[r2SCAN] Rh5B2 in C2/c, #15: zz component of the B electric-field-gradient tensor in its principal axis system = 0.44 ×10²¹ V/m², EFG asymmetry (B) = 0.66, absolute value of eQV_zz/h at the boron nucleus = 0.435 MHz, highest nuclear quadrupole resonance frequency of boron = 0.233 MHz
[r2SCAN+rVV10] AgTeSe2 in Pmn21, #31: volume-normalized absorption cross section of a small nanosphere in water (400–700 nm) = 12 μm²/μm³, volume-normalized absorption cross section of a small nanosphere in water (700–1350 nm) = 12 μm²/μm³